Q: What does SevenNet-l3i5+D3(BJ) (machine-learned potential) give for MoSSe [P$\bar{6}$m2, #187] (-0.5% uniaxial strain along [0001])?
A: The mean atomic volume is 18.4 Å^3/atom.